According to DFT (PBEsol), the (001) face of Ta₃Ge₄Si₂ (No. 21) (t_film = 13.4 Å) has an electronic DOS in a window of about ±0.2 eV centered on the Fermi energy of 0.659 states/eV per atom. According to r2SCAN+rVV10, a neutral Sn-on-S antisite (next to 2 Ge and 1 Si) in SnSiGe2S4Se4 (Pm) (24-atom cell, from the pure elements) (remark: doubtful: it includes the strain energy of another functional's geometry) has an E_f of 0.81 eV.